CuTbZn [Pnma, #62]
functional: DFT-PBE
decomposition energy ΔE_d (compound minus competing phases): -2 meV per atom

Ba3Cd2Sb2Te2 [R-3m, #166]
functional: r2SCAN+rVV10
decomposition energy ΔE_d (compound minus competing phases): 5 meV per atom

LiO4ScZr [Pmc21, #26]
functional: DFT-r2SCAN
decomposition energy ΔE_d (compound minus competing phases): 42 meV per atom

Cd3Mn2O5 [C2/m, #12]
functional: r2SCAN+U
decomposition energy ΔE_d (compound minus competing phases): 21 meV per atom
density of states at the Fermi energy: 0.01 per eV per atom

BeLiN [P21/c, #14]
functional: DFT-PBE
decomposition energy ΔE_d (compound minus competing phases): -114 meV per atom

CoCrO(PO4) [C2/c]
functional: r2SCAN+U
decomposition energy ΔE_d (compound minus competing phases): 11 meV per atom

Br6F6GeS2 [P-1, #2]
functional: r2SCAN+D4
decomposition energy ΔE_d (compound minus competing phases): 69 meV per atom

BGe2Os3Zr3 [P-62m, #189]
functional: DFT-r2SCAN
decomposition energy ΔE_d (compound minus competing phases): -8 meV per atom

Rb2Al2H3 [C2/m]
functional: DFT-r2SCAN
decomposition energy ΔE_d (compound minus competing phases): 62 meV per atom

WNiSi [Cmcm]
functional: DFT-r2SCAN
decomposition energy ΔE_d (compound minus competing phases): -77 meV per atom

AgF6KNi [F-43m, #216]
functional: DFT-r2SCAN
decomposition energy ΔE_d (compound minus competing phases): 50 meV per atom

FeOCl·H2O [P21, #4]
functional: r2SCAN+rVV10
decomposition energy ΔE_d (compound minus competing phases): 70 meV per atom